Relaxed structures from a DFT study of the aqueous cleavage of the Ga-Sb bond of Ga(OH)2(H2O)-SbH2 (a cluster model of GaSb) by HF; 3 further explicit waters

They can include metastable forms and fragments. Learned potentials proposed many of the starting structures.

An intermediate (1 F, 1 Ga, 13 H, 6 O and 1 Sb atoms, singlet), relaxed in B3LYP-D4 in a continuum of water:
22
pbc="F F F"
O -0.656 -0.405 1.01
Ga 0.768 0.453 0.134
O 1.722 -1.333 -0.248
O -0.186 0.354 -1.716
Sb -0.782 -3.374 -1.565
F 2.179 1.346 -0.675
O 1.784 0.64 1.941
O -0.083 2.294 0.491
O -2.541 1.452 0.996
H -0.872 -1.241 0.56
H 1.07 -2.003 -0.647
H -0.5 -0.563 -1.901
H 0.402 0.585 -2.456
H -1.853 -2.928 -0.278
H -1.403 -2.064 -2.522
H -2.873 1.627 1.89
H 2.44 -1.241 -0.898
H 2.743 0.768 1.851
H -1.983 0.624 1.071
H 0.024 2.931 -0.234
H -1.065 2.2 0.663
H 1.667 -0.123 2.533

The products' complex (1 F, 1 Ga, 13 H, 6 O and 1 Sb atoms, singlet), relaxed in B3LYP-D4 in a continuum of water:
22
pbc="F F F"
O -0.169 -0.619 -1.314
Ga -1.824 0.04 -0.549
O -1.733 0.185 1.278
O -3.212 -1.046 -1.016
Sb 1.624 1.813 1.246
F -1.853 1.688 -1.365
O 1.25 -2.056 0.286
O 0.757 1.659 -2.322
O -0.523 -2.012 2.315
H 0.426 -1.179 -0.699
H -1.071 0.855 1.522
H -3.241 -1.203 -1.972
H 0.658 -2.115 1.086
H 2.701 1.907 2.584
H 2.208 3.298 0.612
H 0.853 1.683 -3.286
H 1.332 -2.965 -0.043
H 2.757 0.909 0.33
H -0.144 1.998 -2.146
H 0.364 0.127 -1.713
H -1.01 -1.206 1.994
H -0.151 -1.76 3.173
